Simulation summary

With PBEsol, we obtain for Na2CaGe (Fm-3m) an elastic constant C11 of 23.77 GPa, an elastic constant C12 of 27.11 GPa and an elastic constant C44 of 31.51 GPa.
With r2SCAN, we obtain for β1-Cu3Al (Fm-3m) (-0.5% uniaxial strain along [111]) a volume of 12.1 Å³ per atom.